Computed values

r2SCAN meta-GGA gives N$_\text{i}$ (q = 0) in GdCo$_{2}$Si$_{2}$ (space group I4/mmm) (40-atom cell, μ$_{i}$ = μ$_{i}$(pure element)) (remark: doubtful: it includes the strain energy of another functional's geometry) a formation energy of -0.43 eV.